First-principles data

## Ti3N (space group P6322, No. 182)
DFT-PBEsol results
logarithmically averaged phonon energy ħω_log: 23.4 meV
product λ⟨ω²⟩ of EPC constant and mean square phonon frequency: 218 meV²

## ScZrCo2Ga2 (space group Pmn21, No. 31)
DFT-PBE results
modulus of elasticity in shear: 46.7 GPa
elastic modulus (E): 125 GPa